First-principles data

InSnVBr₆ (P312), Tl substituting for In, 1 in 6 by hybrid DFT (HSE06) → computed widest gap in the density of states around E_F 2.190 eV, net μ_spin per cell 12 Bohr magnetons, largest local spin magnetic moment μ_spin 2.566 Bohr magnetons